| formula | case | functional | remark | result |
|---|---|---|---|---|
| low-density non-crystalline InGaZnO₄ (mass density 4.75 g/cm³) | In atom (bonded to 5 O at 2.04 to 2.29 Å), quenched, defect-free, sample ID 7 | DFT (r2SCAN) | such values missed their lab check, which had only other elements; a learned potential made the glass; the sign means little, as η is near 1 | quadrupole coupling C_Q of ¹¹⁵In 162 MHz; field-gradient asymmetry η 0.95 |
| amorphous In-Zn oxide (In:Zn = 1:1) | In atom (with a share of the trapped electrons; neighbours O at 2.04, 2.42 and 2.43 Å; H at 2.35 Å; nearest metal In at 2.82 Å; 2.22 Å from the defect) at an O vacancy holding one H (charge -1; as H on metal; the missing O was bonded to 1 In and 3 Zn; nearest metals Zn at 1.8 Å, Zn at 2.1 Å, In at 2.2 Å, Zn at 2.4 Å and Zn at 3.3 Å) | HSE06 on r2SCAN geometries | such values missed their lab check, which had only other elements; a learned potential made the glass; it may ionize in a larger cell; metals trap two of the electrons, and in HSE06 such forms are almost never as stable as charge +1 | quadrupole coupling C_Q of ¹¹⁵In -552 MHz; field-gradient asymmetry η 0.45 |
| non-crystalline In–Ga–Zn oxide with [In]:[Ga]:[Zn] = 1:2:1 | In atom (bonded to 6 O at 2.10 to 2.42 Å), quenched, defect-free, sample ID 3 | HSE06 on r2SCAN geometries | such values missed their lab check, which had only other elements; a learned potential made the glass; the sign means little, as η is near 1 | quadrupole coupling C_Q of ¹¹⁵In 100 MHz |
| In₂O₃ with an amorphous structure | In atom (bonded to 6 O at 2.06 to 2.40 Å), quenched, defect-free, sample ID 2 | r2SCAN with semicore states | such values missed their lab check, which had only other elements; a learned potential made the glass | quadrupole coupling C_Q of ¹¹⁵In -105 MHz |
| amorphous In-Ga-Zn oxide (In:Ga:Zn = 10:1:1) | In atom (bonded to 6 O; to 5 O without the defect; 2.94 Å from the defect) at an O vacancy holding two H (charge +2; as one H on metal and a hydroxyl; the missing O was bonded to 3 In and 1 Zn; nearest metals In at 1.9 Å, In at 2.3 Å, Zn at 2.6 Å, In at 2.8 Å and In at 3.4 Å) | HSE06 on r2SCAN geometries | such values missed their lab check, which had only other elements; a learned potential made the glass | quadrupole coupling C_Q of ¹¹⁵In -232 MHz |
| non-crystalline In–Ga–Zn oxide with [In]:[Ga]:[Zn] = 5:1:6 | In atom (bonded to 6 O at 2.10 to 2.53 Å), quenched, defect-free, sample ID 3 | DFT (r2SCAN) | such values missed their lab check, which had only other elements; a learned potential made the glass | quadrupole coupling C_Q of ¹¹⁵In 303 MHz; field-gradient asymmetry η 0.27 |
| a-InGaO (In:Ga = 1:1) | In atom (bonded to 6 O; 2.91 Å from the defect) at an O vacancy holding two H (charge +2; as one H on metal and a hydroxyl; the missing O was bonded to 1 In and 2 Ga; nearest metals Ga at 1.8 Å, Ga at 1.9 Å, In at 2.4 Å, Ga at 3.4 Å and In at 3.8 Å) | DFT (r2SCAN) | such values missed their lab check, which had only other elements; a learned potential made the glass | quadrupole coupling C_Q of ¹¹⁵In 173 MHz; field-gradient asymmetry η 0.68 |
| a-InZnO (In:Zn = 2:1) | In atom (bonded to 6 O; 3.86 Å from the defect) at interstitial H (charge +1; as a hydroxyl; nearest metals Zn at 2.3 Å, In at 2.6 Å, In at 2.6 Å, Zn at 2.6 Å and In at 2.9 Å) | LAK on r2SCAN geometries | such values missed their lab check, which had only other elements; a learned potential made the glass | quadrupole coupling C_Q of ¹¹⁵In -188 MHz |
| non-crystalline In–Ga–Zn oxide with [In]:[Ga]:[Zn] = 2:1:1 | In atom (bonded to 5 O; 2.84 Å from the defect) at interstitial H (charge -1; as a hydroxyl; nearest metals Zn at 2.5 Å, Zn at 2.6 Å, Ga at 2.7 Å, In at 2.8 Å and Ga at 3.0 Å) | DFT (r2SCAN) | such values missed their lab check, which had only other elements; a learned potential made the glass; the structure isn't a minimum in HSE06; metals trap two of the electrons, and in HSE06 such forms are almost never as stable as charge +1; includes a lasting rearrangement of the glass; the sign means little, as η is near 1 | quadrupole coupling C_Q of ¹¹⁵In -250 MHz; field-gradient asymmetry η 0.93 |
| non-crystalline In–Ga–Zn oxide with [In]:[Ga]:[Zn] = 1:4:1 | In atom (bonded to 6 O; 3.75 Å from the defect) at interstitial H (charge -1; as a hydroxyl; nearest metals Ga at 2.4 Å, Zn at 2.5 Å, Zn at 2.5 Å, Ga at 2.8 Å and In at 3.0 Å) | LAK on r2SCAN geometries | such values missed their lab check, which had only other elements; a learned potential made the glass; it may ionize in a larger cell; metals trap two of the electrons, and in HSE06 such forms are almost never as stable as charge +1 | quadrupole coupling C_Q of ¹¹⁵In -289 MHz |
| amorphous In-Ga-Zn oxide (In:Ga:Zn = 4:1:1) | In atom (bonded to 4 O and 1 H; to 5 O without the defect; 2.23 Å from the defect) at an O vacancy holding one H (charge +1; as H on metal; the missing O was bonded to 3 In and 1 Ga; nearest metals In at 2.1 Å, Ga at 2.2 Å, In at 2.3 Å, In at 2.7 Å and Zn at 3.0 Å) | HSE06 on r2SCAN geometries | such values missed their lab check, which had only other elements; a learned potential made the glass | quadrupole coupling C_Q of ¹¹⁵In 304 MHz |
| amorphous In-Ga-Zn oxide (In:Ga:Zn = 2:3:1) | In atom (bonded to 6 O; 3.54 Å from the defect) at an O vacancy (charge +2; the missing O was bonded to 2 In, 1 Ga and 1 Zn; nearest metals Ga at 1.7 Å, Zn at 2.1 Å, In at 2.4 Å, In at 2.5 Å and In at 3.5 Å) | LAK on r2SCAN geometries | such values missed their lab check, which had only other elements; a learned potential made the glass; includes a lasting rearrangement of the glass | quadrupole coupling C_Q of ¹¹⁵In -117 MHz |
| non-crystalline In–Ga–Zn oxide with [In]:[Ga]:[Zn] = 3:2:1 | In atom (bonded to 6 O at 2.10 to 2.27 Å), quenched, defect-free, sample ID 1 | DFT (r2SCAN) | such values missed their lab check, which had only other elements; a learned potential made the glass | quadrupole coupling C_Q of ¹¹⁵In 141 MHz; field-gradient asymmetry η 0.84 |